Relaxed structures from a DFT study of interstitial H near the interface of HfSiO4 on Si(001)

They can include metastable forms and reference structures, such as a clean host or a free molecule. Learned potentials proposed many of the starting structures, and made any amorphous part.

A periodic cell (H5Hf19O88Si123, net moment 1 μB), relaxed in r2SCAN:
235
Lattice="10.8885 0 0 0 10.8885 0 -1.2979 0.0441 32.6726" pbc="T T T"
O 9.253 1.444 0.139
O 1.217 3.952 0.069
O 3.597 6.826 0.067
Si 4.83 5.782 0.442
Si 5.633 10.256 0.449
Si 0.256 5.232 0.467
Si 8.108 2.511 0.635
Si 7.441 8.664 0.629
Si 10.356 0.361 0.692
Si 2.557 7.934 0.727
Si 2.291 2.897 0.754
Si 9.332 4.192 1.738
Si 6.488 1.251 1.772
Si 6.46 6.885 1.797
Si 3.854 4.163 1.913
Si 3.849 9.541 1.856
Si 9.199 9.584 1.889
Si 1.051 1.424 2.047
Si 1.112 6.739 2.067
Si 7.898 5.504 3.098
Si 2.478 0.011 3.237
Si 5.203 2.701 3.162
Si 10.57 8.189 3.233
Si 7.866 0.04 3.289
Si 10.59 2.858 3.296
Si 5.135 8.165 3.287
Si 2.517 5.444 3.394
Si 6.576 4.102 4.512
Si 3.818 1.399 4.588
Si 9.237 1.439 4.614
Si 9.203 6.833 4.577
Si 1.094 9.541 4.583
Si 6.511 9.546 4.631
Si 1.091 4.115 4.694
Si 3.835 6.843 4.709
Si 10.629 0.05 5.934
Si 5.16 0.04 5.973
Si 2.457 2.726 5.994
Si 7.893 2.786 5.969
Si 5.231 5.445 5.957
Si 10.59 5.505 5.973
Si 2.438 8.214 6.002
Si 7.877 8.184 5.979
Si 6.534 1.409 7.316
Si 3.836 4.109 7.315
Si 1.068 6.852 7.336
Si 9.265 9.569 7.297
Si 1.092 1.375 7.357
Si 9.255 4.132 7.351
Si 6.545 6.816 7.365
Si 3.805 9.576 7.36
Si 2.452 0.035 8.735
Si 7.899 0.033 8.656
Si -0.268 2.76 8.704
Si 5.189 2.765 8.683
Si 2.459 5.484 8.654
Si 7.91 5.476 8.737
Si -0.277 8.22 8.682
Si 5.171 8.196 8.708
Si 9.232 1.387 10.042
Si 1.123 4.136 10.042
Si 3.85 1.415 10.053
Si 6.529 4.108 10.081
Si 3.788 6.832 10.059
Si 9.27 6.871 10.067
Si 1.082 9.543 10.072
Si 6.562 9.564 10.054
Si -0.3 0.019 11.385
Si 5.212 0.052 11.403
Si 7.868 2.718 11.429
Si 2.515 2.798 11.389
Si -0.234 5.515 11.389
Si 5.167 5.493 11.417
Si 2.439 8.185 11.44
Si 7.907 8.209 11.441
Si 1.128 1.392 12.627
Si 9.258 4.14 12.671
Si 3.855 9.568 12.73
Si 3.854 4.137 12.828
Si 1.083 6.843 12.845
Si 6.516 6.851 12.785
Si 9.254 9.578 12.823
Si 6.525 1.366 12.869
Si -0.215 2.762 13.895
Si 2.455 0.058 13.984
Si 7.879 5.425 14.042
Si 5.197 8.267 14.136
Si 5.186 2.766 14.231
Si 2.499 5.509 14.181
Si -0.299 8.213 14.199
Si 7.888 10.881 14.242
Si 9.371 1.483 15.316
Si 1.051 4.075 15.357
Si 9.103 6.844 15.448
Si 1.187 9.623 15.433
Si 3.704 1.373 15.476
Si 3.878 6.897 15.537
Si 6.635 4.089 15.568
Si 6.546 9.496 15.695
Si -0.489 5.305 16.563
Si -0.05 0.28 16.657
Si 2.035 2.473 16.735
Si 5.64 5.886 16.686
Si 8.376 2.989 16.781
Si 2.76 8.537 16.802
Si 4.92 10.791 16.814
Si 7.328 7.548 16.876
O 9.392 4.206 17.264
O 0.979 1.382 17.503
O 3.867 9.646 17.551
O 0.378 6.131 17.673
H 10.061 10.423 17.673
O 5.361 0.839 18.102
O 8.196 2.059 18.091
H 5.242 5.512 18.07
O 2.443 3.091 18.288
O 2.095 8.193 18.273
H 2.856 3.955 18.415
O 7.62 7.54 18.503
Hf 0.574 7.166 19.277
O 3.129 0.665 19.575
Si 4.774 0.994 19.59
O 9.907 8.554 19.765
Hf 3.203 9.398 19.832
O -0.331 0.449 19.852
Hf 8.792 1.719 19.939
Hf 1.426 1.959 19.992
O 9.806 5.878 19.986
O -0.111 3.241 20.122
O 4.13 7.709 20.103
O 5.074 2.435 20.236
O 4.251 5.001 20.223
O 7.463 0.383 20.282
O 1.913 6.235 20.314
O 1.273 9.242 20.305
O 8.321 3.634 20.439
Hf 8.224 7.276 20.351
O 5.164 10.519 20.448
Si -0.238 9.824 20.507
Si 9.716 4.382 20.697
Si 3.479 6.35 20.74
O 2.653 3.113 20.993
Si 4.193 3.58 21.016
O 7.585 8.982 21.261
Si 6.591 10.344 21.425
O 7.015 6.212 21.642
O 1.363 0.938 21.856
O 3.151 9.758 22.038
O 9.304 1.642 22.096
O -0.628 9.884 22.068
O 9.962 4.72 22.273
O 3.595 6.536 22.319
O 9.27 7.344 22.341
O 4.839 3.875 22.499
O 6.883 0.549 22.639
O 5.712 9.227 22.582
Si 2.65 0.285 22.702
O 3.796 1.367 22.905
Si 7.986 1.652 23.108
Si 9.643 6.015 23.208
Hf 7.325 7.993 23.183
Hf -0.22 0.379 23.323
O 7.291 3.091 23.342
Hf 6.52 5.032 23.316
Hf 4.102 8.182 23.308
O 5.713 6.957 23.888
O 8.228 5.865 24.034
O 2.058 7.984 24.007
O 1.816 10.9 24.079
Hf 4.552 2.675 24.213
O 0.02 6.172 24.175
O 8.869 0.982 24.343
O 7.82 9.129 24.651
Si 1.321 6.809 24.872
O -0.264 10.013 24.95
O 5.65 1.28 25.011
O 3.961 9.201 25.145
O 5.599 4.37 25.159
O 2.42 5.656 25.204
O 2.984 3.105 25.331
Hf 1.734 9.421 25.723
Hf 8.834 10.309 25.802
Si 2.506 4.386 26.209
O 0.94 7.674 26.188
Si 5.888 1.081 26.578
Si 4.51 9.25 26.679
O 7.427 0.674 26.917
O 9.815 1.168 26.942
O 1.048 4.278 26.934
O 5.635 8.144 27.05
O 5.047 10.709 27.079
Hf 5.692 4.412 27.218
O 1.195 10.642 27.188
O 5.591 2.482 27.289
O 3.572 4.609 27.439
O 8.967 9.158 27.401
O 3.133 9.088 27.498
O 7.612 4.702 27.73
Si 0.196 0.776 27.81
O 1.118 2.014 28.391
O 5.177 6.135 28.642
Si 5.789 7.642 28.612
Hf 8.398 1.093 28.678
Hf 0.587 4.094 28.784
O 9.557 3.198 28.883
Si 8.465 8.881 28.906
O 3.525 0.843 29.048
Si 8.635 4.592 28.983
O 7.373 7.671 28.989
O -0.935 5.604 29.057
O -0.595 0.29 29.173
O 5.241 3.802 29.537
O 7.832 10.26 29.461
Si 2.3 1.694 29.572
O 1.61 5.715 29.641
O 4.896 8.566 29.568
Hf 3.668 5.043 29.709
Hf 3.345 9.783 29.677
O 7.158 2.071 29.773
O -1.094 8.503 29.821
O 2.399 3.307 29.887
O 1.614 8.781 29.921
O 7.712 4.548 30.324
Si 6.537 3.396 30.428
Hf 0.172 7.016 30.41
O 1.57 0.671 30.606
Hf 0.188 10.102 30.744
O 3.974 5.388 31.591
O 3.853 10.265 31.563
O -0.953 6.101 31.726
H 6.568 8.306 31.931
O 6.109 3.189 31.962
O -1.047 10.801 32.042
O 0.405 8.428 32.058
H 1.7 2.241 32.333

A periodic cell (H5Hf19O88Si123, net moment 1 μB), relaxed in r2SCAN:
235
Lattice="10.8885 0 0 0 10.8885 0 -1.2979 0.0441 32.6726" pbc="T T T"
O 9.244 1.448 0.133
O 1.201 3.955 0.057
O 3.59 6.829 0.059
Si 0.247 5.242 0.449
Si 4.825 5.789 0.429
Si 5.628 10.263 0.44
Si 8.101 2.518 0.627
Si 7.433 8.67 0.616
Si 10.349 0.367 0.681
Si 2.278 2.903 0.739
Si 2.552 7.939 0.72
Si 9.322 4.204 1.721
Si 6.477 1.259 1.757
Si 6.448 6.894 1.784
Si 3.84 9.55 1.843
Si 3.841 4.17 1.895
Si 9.188 9.591 1.874
Si 1.038 1.434 2.036
Si 1.1 6.747 2.051
Si 5.188 2.708 3.142
Si 7.884 5.511 3.079
Si 2.464 0.018 3.22
Si 10.556 8.195 3.213
Si 7.853 0.048 3.269
Si 10.574 2.869 3.277
Si 5.121 8.173 3.27
Si 2.502 5.452 3.374
Si 6.558 4.111 4.489
Si 3.801 1.41 4.565
Si 9.218 1.45 4.59
Si 9.185 6.843 4.555
Si 1.076 9.549 4.561
Si 6.494 9.558 4.609
Si 1.071 4.13 4.669
Si 3.816 6.853 4.686
Si 5.14 0.05 5.948
Si 10.606 0.059 5.906
Si 7.872 2.795 5.945
Si 5.21 5.455 5.931
Si 10.569 5.516 5.948
Si 2.433 2.74 5.961
Si 2.418 8.223 5.978
Si 7.856 8.195 5.952
Si 1.066 1.391 7.318
Si 6.51 1.419 7.291
Si 3.808 4.121 7.281
Si 9.232 4.144 7.324
Si 6.521 6.829 7.334
Si 1.044 6.863 7.31
Si 3.782 9.589 7.333
Si 9.24 9.581 7.268
Si 7.873 0.042 8.633
Si 5.155 2.776 8.648
Si 2.434 5.492 8.627
Si 2.425 0.059 8.695
Si -0.296 2.767 8.674
Si 7.882 5.488 8.705
Si -0.303 8.234 8.652
Si 5.145 8.207 8.681
Si 3.82 1.429 10.023
Si 9.199 1.403 10.017
Si 1.095 4.139 10.008
Si 6.485 4.127 10.038
Si 3.757 6.848 10.027
Si 9.242 6.882 10.032
Si 1.048 9.58 10.024
Si 6.532 9.576 10.03
Si -0.267 5.514 11.345
Si -0.332 0.035 11.362
Si 5.176 0.066 11.381
Si 7.811 2.733 11.389
Si 2.489 2.809 11.373
Si 5.132 5.505 11.387
Si 2.404 8.225 11.384
Si 7.878 8.217 11.417
Si 1.109 1.39 12.612
Si 9.213 4.145 12.621
Si 3.822 9.581 12.707
Si 6.477 1.382 12.848
Si 3.838 4.146 12.81
Si 1.049 6.865 12.764
Si 6.483 6.854 12.76
Si 9.223 9.59 12.796
Si -0.283 2.755 13.845
Si 2.419 0.04 13.994
Si 7.843 5.423 14.036
Si 2.503 5.596 14.096
Si 5.169 8.279 14.132
Si 5.153 2.78 14.246
Si -0.344 8.186 14.15
Si 7.849 10.895 14.215
Si 0.799 4.391 15.06
Si 9.332 1.477 15.299
Si 9.011 6.896 15.431
Si 1.135 9.56 15.395
Si 3.71 1.332 15.476
Si 3.857 6.908 15.541
Si 6.609 4.1 15.587
Si 6.519 9.519 15.694
H 1.587 3.414 16.209
Si -0.136 0.185 16.603
Si -0.578 5.403 16.563
Si 5.601 5.892 16.717
Si 8.374 2.989 16.796
Si 2.725 8.537 16.822
Si 4.905 10.78 16.833
Si 7.272 7.581 16.898
Si 2.177 2.224 17.034
O 9.394 4.217 17.237
O 0.93 1.2 17.415
O 3.839 9.643 17.529
O 0.328 6.195 17.649
H 9.945 10.341 17.609
O 5.331 0.817 18.128
O 8.232 2.058 18.102
H 5.199 5.523 18.097
O 2.068 8.21 18.29
O 2.481 2.853 18.476
O 7.614 7.543 18.508
Hf 0.579 7.149 19.311
Si 4.771 0.97 19.634
O 3.143 0.594 19.68
O 9.91 8.544 19.778
O -0.302 0.425 19.866
Hf 3.19 9.378 19.904
Hf 8.844 1.701 19.959
O 9.809 5.864 20
Hf 1.512 2.058 20.083
O 4.159 7.698 20.092
O -0.104 3.245 20.156
O 7.516 0.367 20.303
O 5.074 2.412 20.271
O 4.327 5.01 20.269
O 1.945 6.223 20.31
Hf 8.235 7.27 20.365
O 1.268 9.173 20.373
O 8.329 3.613 20.459
Si -0.23 9.812 20.53
O 5.211 10.503 20.48
Si 9.716 4.372 20.724
Si 3.512 6.34 20.74
Si 4.235 3.593 21.043
O 2.692 3.157 21.173
O 7.605 8.967 21.281
Si 6.628 10.34 21.448
O 7.048 6.2 21.662
O 1.395 0.912 21.926
O 9.347 1.633 22.113
O 3.175 9.726 22.075
O -0.625 9.874 22.092
O 9.967 4.716 22.297
O 3.607 6.55 22.321
O 9.297 7.34 22.349
O 4.91 3.858 22.526
O 5.743 9.218 22.619
O 6.921 0.55 22.657
Si 2.68 0.254 22.75
O 3.843 1.318 22.947
Si 8.031 1.647 23.126
Si 9.667 6.018 23.226
Hf 7.351 7.979 23.204
Hf -0.182 0.36 23.343
Hf 6.563 5.013 23.339
Hf 4.136 8.162 23.338
O 7.359 3.093 23.374
O 5.741 6.936 23.907
O 2.086 7.975 24.04
O 8.257 5.882 24.062
O 1.856 10.868 24.133
Hf 4.572 2.662 24.221
O 0.048 6.167 24.189
O 8.908 0.969 24.36
O 7.844 9.118 24.67
Si 1.348 6.795 24.891
O 5.69 1.289 25.025
O -0.235 9.991 24.979
O 5.627 4.359 25.177
O 2.449 5.638 25.209
O 3.986 9.191 25.171
O 3.007 3.086 25.347
Hf 1.754 9.402 25.752
Hf 8.859 10.299 25.812
Si 2.527 4.371 26.215
O 0.972 7.645 26.219
Si 5.916 1.083 26.59
Si 4.541 9.253 26.696
O 7.451 0.666 26.93
O 1.066 4.27 26.936
O -1.051 1.163 26.951
O 5.67 8.155 27.074
O 5.064 10.717 27.091
Hf 5.713 4.41 27.223
O 1.207 10.609 27.237
O 5.626 2.48 27.312
O 3.589 4.6 27.45
O 8.978 9.15 27.416
O 3.168 9.081 27.524
O 7.63 4.71 27.737
Si 0.213 0.767 27.823
O 1.136 2.01 28.394
O 5.188 6.138 28.648
Si 5.806 7.643 28.634
Hf 8.412 1.095 28.686
Hf 0.602 4.091 28.784
O 9.572 3.203 28.889
Si 8.474 8.883 28.919
Si 8.651 4.598 28.988
O 7.387 7.669 29.02
O 3.541 0.841 29.056
O -0.918 5.608 29.059
O -0.587 0.3 29.189
O 5.255 3.805 29.539
O 7.843 10.263 29.472
Si 2.316 1.693 29.576
O 1.624 5.714 29.639
O 4.909 8.563 29.592
Hf 3.68 5.043 29.701
Hf 3.352 9.776 29.667
O 7.176 2.072 29.789
O -1.08 8.509 29.828
O 2.412 3.305 29.892
O 1.621 8.773 29.928
O 7.727 4.551 30.33
Si 6.55 3.401 30.429
Hf 0.186 7.02 30.399
O 1.582 0.67 30.61
Hf 0.199 10.104 30.747
O 3.979 5.394 31.587
O 3.853 10.269 31.559
O -0.953 6.113 31.716
H 6.559 8.312 31.919
O 6.105 3.201 31.96
O -1.044 10.808 32.039
O 0.4 8.435 32.059
H 1.684 2.243 32.321

A periodic cell (H5Hf19O88Si123, charge -1), relaxed in r2SCAN:
235
Lattice="10.8885 0 0 0 10.8885 0 -1.2979 0.0441 32.6726" pbc="T T T"
O 9.256 1.459 0.137
O 1.215 3.967 0.06
O 3.599 6.844 0.062
Si 4.834 5.801 0.427
Si 5.633 10.274 0.433
Si 0.258 5.252 0.452
Si 8.114 2.529 0.631
Si 7.441 8.682 0.617
Si 10.359 0.376 0.686
Si 2.291 2.915 0.745
Si 2.558 7.953 0.719
Si 9.335 4.213 1.728
Si 6.487 1.268 1.758
Si 6.459 6.904 1.786
Si 3.849 9.562 1.843
Si 3.854 4.183 1.9
Si 9.197 9.6 1.879
Si 1.05 1.443 2.04
Si 1.111 6.757 2.055
Si 5.2 2.718 3.147
Si 7.897 5.522 3.084
Si 2.476 0.029 3.226
Si 10.567 8.205 3.22
Si 7.862 0.058 3.275
Si 10.588 2.878 3.286
Si 5.132 8.185 3.273
Si 2.513 5.461 3.382
Si 6.571 4.121 4.495
Si 3.814 1.419 4.575
Si 9.23 1.459 4.599
Si 9.198 6.851 4.564
Si 1.088 9.559 4.568
Si 6.506 9.567 4.617
Si 1.087 4.135 4.683
Si 3.829 6.864 4.692
Si 10.62 0.068 5.916
Si 5.226 5.466 5.936
Si 5.152 0.059 5.96
Si 2.451 2.745 5.982
Si 7.884 2.804 5.954
Si 10.583 5.523 5.961
Si 2.43 8.232 5.987
Si 7.87 8.204 5.962
Si 1.08 1.392 7.338
Si 6.523 1.43 7.303
Si 3.83 4.135 7.295
Si 9.244 4.15 7.337
Si 6.536 6.837 7.346
Si 1.058 6.872 7.323
Si 3.794 9.596 7.346
Si 9.255 9.589 7.28
Si 7.888 0.052 8.643
Si 2.452 5.503 8.641
Si 2.436 0.053 8.72
Si -0.28 2.775 8.688
Si 5.176 2.79 8.668
Si 7.896 5.495 8.723
Si -0.29 8.239 8.669
Si 5.159 8.213 8.694
Si 3.828 1.444 10.031
Si 9.217 1.407 10.032
Si 1.113 4.15 10.021
Si 3.777 6.853 10.049
Si 6.544 9.588 10.037
Si 6.512 4.131 10.07
Si 9.256 6.888 10.052
Si 1.065 9.561 10.062
Si -0.318 0.037 11.383
Si 5.187 0.086 11.381
Si 7.852 2.741 11.424
Si 2.498 2.819 11.39
Si -0.242 5.525 11.37
Si 5.144 5.507 11.417
Si 2.426 8.206 11.435
Si 7.882 8.223 11.427
Si 1.105 1.413 12.634
Si 9.25 4.162 12.662
Si 3.839 9.604 12.714
Si 3.833 4.155 12.84
Si 1.078 6.839 12.831
Si 6.492 6.869 12.78
Si 9.227 9.59 12.808
Si 6.485 1.403 12.856
Si -0.239 2.788 13.924
Si 2.447 0.078 14.007
Si 7.847 5.435 14.053
Si 5.152 8.276 14.147
Si 2.487 5.523 14.219
Si -0.327 8.196 14.168
Si 7.833 10.895 14.213
Si 5.17 2.805 14.269
Si 9.294 1.491 15.294
Si 1.05 4.072 15.405
Si 9.067 6.865 15.439
Si 1.149 9.591 15.396
Si 3.669 1.415 15.519
Si 6.563 4.207 15.609
Si 3.924 6.868 15.574
Si 6.519 9.506 15.683
Si -0.148 0.22 16.591
Si -0.515 5.33 16.563
Si 8.311 3.023 16.782
Si 2.738 8.516 16.796
Si 4.894 10.793 16.821
Si 1.986 2.473 16.879
Si 5.554 5.882 16.942
Si 7.253 7.526 16.882
O 9.357 4.228 17.24
O 0.882 1.291 17.372
O 3.832 9.649 17.528
H 4.977 2.929 17.629
H 9.965 10.36 17.611
O 0.313 6.19 17.67
H 4.824 3.628 17.838
O 5.372 0.77 18.14
O 8.184 2.09 18.098
O 2.071 8.213 18.276
O 2.311 3.017 18.373
O 7.665 7.609 18.487
Hf 0.576 7.174 19.297
O 3.14 0.656 19.619
Si 4.776 0.993 19.621
O -0.331 0.469 19.839
O 9.913 8.572 19.782
Hf 3.184 9.415 19.834
Hf 8.814 1.747 19.939
Hf 1.49 2.103 19.961
O 9.794 5.897 20.008
O -0.146 3.266 20.15
O 4.142 7.744 20.109
O 4.32 5.042 20.248
O 7.491 0.407 20.306
O 5.082 2.429 20.271
O 1.932 6.257 20.318
Hf 8.232 7.315 20.333
O 1.269 9.246 20.328
O 8.297 3.652 20.468
Si -0.233 9.859 20.503
O 5.185 10.532 20.488
Si 9.692 4.402 20.722
Si 3.505 6.369 20.725
Si 4.22 3.617 21.006
O 2.68 3.165 21.087
O 7.591 9.001 21.273
Si 6.61 10.371 21.44
O 7.034 6.24 21.656
O 1.369 0.957 21.894
O 9.32 1.67 22.111
O 3.156 9.763 22.054
O -0.63 9.913 22.069
O 9.949 4.742 22.297
O 3.603 6.566 22.313
O 9.281 7.373 22.36
O 4.878 3.891 22.502
O 5.728 9.247 22.612
Si 2.653 0.295 22.709
O 6.902 0.568 22.661
O 3.82 1.355 22.93
Si 8.003 1.676 23.12
Si 9.644 6.043 23.224
Hf 7.333 8.007 23.186
Hf -0.195 0.41 23.304
Hf 6.534 5.059 23.301
Hf 4.108 8.2 23.299
O 7.303 3.11 23.37
O 5.721 6.966 23.892
O 2.058 8 24.016
O 8.233 5.894 24.056
O 1.84 10.904 24.102
Hf 4.577 2.684 24.188
O 0.025 6.183 24.196
O 8.887 1.004 24.356
O 7.831 9.134 24.669
Si 1.328 6.824 24.881
O 5.678 1.308 25.018
O -0.245 10.03 24.955
O 5.615 4.392 25.172
O 2.434 5.674 25.211
O 3.959 9.208 25.161
O 3.015 3.122 25.325
Hf 1.731 9.441 25.71
Hf 8.85 10.327 25.785
Si 2.529 4.397 26.2
O 0.957 7.686 26.203
Si 5.905 1.102 26.58
Si 4.522 9.27 26.682
O 7.44 0.684 26.924
O -1.058 1.193 26.95
O 1.07 4.282 26.93
O 5.653 8.172 27.06
O 5.054 10.733 27.079
Hf 5.711 4.428 27.196
O 1.209 10.643 27.212
O 5.623 2.498 27.31
O 3.588 4.62 27.443
O 8.983 9.189 27.406
O 3.161 9.102 27.529
O 7.63 4.724 27.727
Si 0.209 0.787 27.812
O 1.131 2.026 28.395
O 5.194 6.151 28.64
Si 5.804 7.659 28.616
Hf 8.409 1.107 28.674
Hf 0.603 4.108 28.776
O 9.572 3.221 28.884
Si 8.476 8.904 28.902
Si 8.649 4.614 28.977
O 7.388 7.69 28.994
O 3.536 0.856 29.057
O -0.92 5.626 29.051
O -0.586 0.31 29.179
O 7.843 10.278 29.47
Si 2.31 1.708 29.575
O 5.25 3.815 29.551
O 1.623 5.731 29.635
O 4.912 8.573 29.588
Hf 3.686 5.056 29.691
Hf 3.354 9.785 29.652
O 7.182 2.089 29.785
O -1.083 8.521 29.82
O 2.41 3.322 29.889
O 1.619 8.789 29.923
O 7.726 4.57 30.321
Si 6.554 3.415 30.427
Hf 0.183 7.033 30.392
O 1.575 0.69 30.612
Hf 0.198 10.118 30.739
O 3.98 5.41 31.581
O 3.856 10.279 31.553
O -0.946 6.12 31.716
H 6.571 8.322 31.921
O 6.122 3.215 31.963
O -1.039 10.815 32.041
O 0.405 8.445 32.055
H 1.699 2.256 32.328

A periodic cell (H5Hf19O88Si123, charge -1), relaxed in r2SCAN:
235
Lattice="10.8885 0 0 0 10.8885 0 -1.2979 0.0441 32.6726" pbc="T T T"
O 9.259 1.44 0.131
O 1.218 3.946 0.053
O 3.604 6.825 0.059
Si 0.263 5.232 0.446
Si 4.838 5.782 0.423
Si 5.639 10.255 0.431
Si 8.118 2.511 0.627
Si 7.446 8.661 0.611
Si 10.362 0.358 0.682
Si 2.294 2.894 0.739
Si 2.562 7.934 0.715
Si 9.341 4.192 1.725
Si 6.493 1.248 1.754
Si 6.464 6.883 1.78
Si 3.855 9.54 1.84
Si 3.859 4.162 1.892
Si 9.202 9.579 1.872
Si 1.055 1.423 2.035
Si 1.116 6.735 2.049
Si 5.204 2.696 3.139
Si 7.9 5.5 3.078
Si 2.48 0.007 3.219
Si 10.571 8.183 3.211
Si 7.868 0.036 3.27
Si 10.594 2.856 3.282
Si 5.138 8.162 3.269
Si 2.519 5.44 3.374
Si 6.575 4.097 4.488
Si 3.819 1.396 4.566
Si 9.237 1.435 4.594
Si 9.203 6.829 4.555
Si 1.094 9.534 4.558
Si 6.512 9.544 4.611
Si 1.094 4.115 4.676
Si 3.835 6.839 4.687
Si 10.628 0.04 5.909
Si 7.889 2.781 5.946
Si 5.23 5.439 5.933
Si 5.158 0.037 5.95
Si 2.457 2.722 5.972
Si 10.588 5.502 5.951
Si 2.436 8.208 5.978
Si 7.876 8.18 5.956
Si 1.089 1.367 7.325
Si 6.529 1.405 7.295
Si 3.835 4.103 7.292
Si 9.251 4.128 7.324
Si 1.064 6.849 7.313
Si 6.543 6.811 7.337
Si 3.8 9.573 7.333
Si 9.262 9.562 7.275
Si 7.894 0.028 8.633
Si 2.452 5.473 8.628
Si 2.451 0.037 8.709
Si -0.279 2.745 8.669
Si 5.185 2.76 8.666
Si 7.904 5.471 8.713
Si -0.28 8.215 8.665
Si 5.164 8.189 8.678
Si 3.846 1.411 10.04
Si 9.219 1.387 10.021
Si 1.116 4.108 10.002
Si 3.78 6.826 10.025
Si 9.266 6.859 10.046
Si 1.073 9.556 10.044
Si 6.551 9.559 10.024
Si 6.525 4.105 10.062
Si -0.308 0.032 11.372
Si 5.214 0.048 11.395
Si 7.854 2.71 11.425
Si 2.499 2.787 11.381
Si -0.245 5.47 11.353
Si 5.148 5.482 11.393
Si 2.435 8.193 11.398
Si 7.896 8.208 11.416
Si 1.112 1.391 12.642
Si 9.262 4.106 12.675
Si 3.838 9.572 12.71
Si 3.84 4.131 12.813
Si 1.084 6.814 12.757
Si 6.499 6.845 12.753
Si 9.233 9.591 12.793
Si 6.506 1.371 12.879
Si 2.461 0.053 14.009
Si -0.194 2.779 13.968
Si 7.847 5.402 14.025
Si 2.482 5.524 14.148
Si -0.324 8.152 14.087
Si 5.189 8.275 14.134
Si 7.909 0.023 14.261
Si 5.102 2.723 14.255
Si 1.155 9.494 15.318
Si 9.427 1.451 15.405
Si 1.115 4.104 15.399
Si 9.076 6.856 15.386
Si 6.59 4.059 15.541
Si 3.879 6.886 15.525
Si 3.543 1.451 15.56
Si 6.513 9.543 15.695
Si -0.513 5.34 16.533
Si -0.043 0.038 16.655
Si 5.64 5.875 16.684
Si 8.362 3.009 16.788
Si 2.739 8.527 16.79
Si 4.84 10.844 16.801
Si 7.316 7.568 16.866
Si 1.656 2.422 16.981
H 0.136 2.708 17.206
O 9.25 4.34 17.206
O 1.226 0.796 17.428
O 3.83 9.652 17.525
H 10.002 10.159 17.611
O 0.275 6.215 17.66
O 5.321 0.835 18.114
O 8.174 2.133 18.128
H 5.253 5.535 18.077
O 2.069 8.207 18.26
O 2.283 2.938 18.403
O 7.631 7.545 18.487
Hf 0.561 7.186 19.289
Si 4.767 1.016 19.615
O 3.144 0.656 19.686
O -0.346 0.479 19.848
O 9.891 8.577 19.781
Hf 3.169 9.431 19.816
Hf 8.821 1.772 19.958
Hf 1.487 2.095 20.001
O 9.798 5.903 20.029
O 4.127 7.752 20.095
O 5.077 2.465 20.24
O -0.154 3.267 20.191
O 4.305 5.061 20.25
O 7.514 0.412 20.309
O 1.915 6.265 20.311
Hf 8.23 7.305 20.348
O 1.253 9.25 20.309
O 8.292 3.673 20.503
Si -0.25 9.865 20.499
O 5.205 10.548 20.466
Si 3.483 6.386 20.726
Si 9.695 4.411 20.752
Si 4.213 3.633 21.005
O 2.679 3.177 21.117
O 7.582 8.998 21.266
Si 6.614 10.379 21.427
O 7.031 6.241 21.659
O 1.363 0.951 21.922
O 9.321 1.674 22.132
O 3.15 9.758 22.05
O -0.633 9.911 22.068
O 9.952 4.755 22.325
O 3.583 6.579 22.311
O 9.27 7.381 22.369
O 4.885 3.897 22.497
O 5.721 9.252 22.607
Si 2.654 0.286 22.719
O 6.901 0.568 22.659
O 3.826 1.344 22.932
Si 8 1.671 23.133
Si 9.637 6.057 23.243
Hf 7.317 8.014 23.186
Hf -0.196 0.4 23.314
Hf 6.534 5.058 23.31
Hf 4.1 8.207 23.299
O 7.294 3.102 23.388
O 5.71 6.966 23.886
O 2.055 7.999 24.03
O 8.223 5.903 24.067
O 1.848 10.893 24.117
Hf 4.589 2.677 24.179
O 0.011 6.203 24.221
O 8.881 0.992 24.367
O 7.821 9.13 24.675
Si 1.329 6.822 24.896
O 5.683 1.301 25.02
O -0.243 10.018 24.964
O 5.616 4.394 25.173
O 2.43 5.664 25.208
O 3.965 9.204 25.164
O 3.027 3.115 25.32
Hf 1.738 9.435 25.722
Hf 8.85 10.315 25.791
Si 2.534 4.385 26.196
O 0.972 7.678 26.225
Si 5.909 1.097 26.581
Si 4.53 9.265 26.684
O 7.443 0.675 26.929
O 1.075 4.265 26.927
O -1.055 1.18 26.954
O 5.66 8.166 27.064
O 5.058 10.728 27.082
Hf 5.714 4.422 27.196
O 1.209 10.626 27.23
O 5.628 2.494 27.309
O 3.589 4.611 27.441
O 8.983 9.176 27.411
O 3.169 9.096 27.531
O 7.633 4.718 27.726
Si 0.209 0.775 27.819
O 1.133 2.015 28.397
O 5.195 6.143 28.639
Si 5.806 7.651 28.62
Hf 8.41 1.096 28.678
Hf 0.605 4.096 28.772
O 9.574 3.211 28.884
Si 8.476 8.893 28.908
Si 8.652 4.604 28.977
O -0.917 5.616 29.048
O 7.389 7.678 29.001
O 3.543 0.848 29.056
O -0.588 0.303 29.187
O 5.253 3.806 29.55
O 7.843 10.267 29.475
Si 2.315 1.697 29.574
O 1.626 5.718 29.631
O 4.914 8.563 29.591
Hf 3.688 5.045 29.687
Hf 3.355 9.776 29.651
O 7.182 2.078 29.788
O -1.081 8.51 29.822
O 2.413 3.31 29.888
O 1.623 8.773 29.922
O 7.729 4.56 30.321
Si 6.556 3.406 30.427
Hf 0.187 7.019 30.389
O 1.583 0.672 30.607
Hf 0.203 10.102 30.738
O 3.986 5.396 31.577
O 3.859 10.267 31.552
O -0.941 6.102 31.712
H 6.575 8.302 31.915
O 6.125 3.204 31.963
O -1.032 10.798 32.041
O 0.409 8.428 32.053
H 1.701 2.234 32.322
